Simulation summary

Formula & Space group & Method & Remark & Result \\
\hline
cubic InSb(110)/monoclinic HgCdO2(100) interface & - & r2SCAN+rVV10 with HSE06 band edges & - & valence offset (film less substrate) 1.93 eV; conduction offset (film less substrate) 0.173 eV \\
interface between CaNi and amorphous Al2O3 & - & r2SCAN meta-GGA & a learned potential made the glass; this method failed a lab check: effective work function on HfO₂ & effective work function 3.31 eV \\
pyrochlore La2Sn2O7(100)/tetragonal Si3Ge(110) [diamond structure (100)] interface & - & r2SCAN+rVV10 with HSE06 band edges & - & valence offset (film less substrate) -3.27 eV; conduction offset (film less substrate) 0.349 eV \\
CaLa2Bi2 & P4/mbm & r2SCAN meta-GGA & - & density 7.12 g/cm³; energy above competing phases 9 meV/atom; cohesive energy 3.98 eV/atom; states at Fermi level 0.29 per eV per atom \\